formula & system & theory & remark & minimum segregation energy over all sites, relative to a substitutional site in bulk Al (negative if bound) [eV] \\
\hline
Hg solute at the Σ5(210)[001] STGB in fcc Al & one solute atom per 0.89 nm² & DFT-r2SCAN & this method missed its lab check & -0.59 \\